Computed values

CuPd₂Ta (I4/mmm, no. 139) by PET-OMat-S (machine-learned potential) => bulk elastic modulus 214 GPa
GeSb₂Se₂Te₂ (R3̄m, no. 166) by HSE06 hybrid DFT => bulk elastic modulus 49 GPa
In₂Zn₂LaBa (P3̄m1, no. 164) by MACE-MPA-0 (machine-learned potential) => bulk elastic modulus 32 GPa
ZnCrO3 (R-3) by DFT (PBEsol) => bulk elastic modulus 189 GPa
PdV (P4/mmm, no. 123) by DFT (PBEsol) => bulk elastic modulus 223 GPa
ZrMoNbN3 (P3m1) by HSE06 hybrid DFT => bulk elastic modulus 322 GPa
Li₃PTe₄ (P4̄3m, no. 215) by PET-OMAD-S (machine-learned potential) => bulk elastic modulus 8 GPa
AlZn₂Ba₂ (Immm, no. 71) by HSE06 hybrid DFT => bulk elastic modulus 27 GPa
ZnCaSe₂ (R3̄m, no. 166) by HSE06 hybrid DFT => bulk elastic modulus 63 GPa
ordered HgS₀.₅Se₀.₅ (I4̄2d, no. 122) by PET-OMAD-S (machine-learned potential) => bulk elastic modulus 54 GPa
HfMgSiO₅ (Cc, no. 9) by DFT (PBEsol) => bulk elastic modulus 113 GPa
Tl₃La₃S₃TeSe₂ (Cm, no. 8) by DFT (PBEsol) => bulk elastic modulus 38 GPa
ZrInNaSe₃ (P2₁/m, no. 11) by PET-OMat-S (machine-learned potential) => bulk elastic modulus 24 GPa
SnCuNiMg (F4̄3m, no. 216) by HSE03 => bulk elastic modulus 104 GPa
CdMg₃Te₂S₂ (Cmm2, no. 35) by DFT (PBEsol) => bulk elastic modulus 46 GPa
Al₃GaInSb₅ (Imm2, no. 44) by DFT (PBEsol) => bulk elastic modulus 51 GPa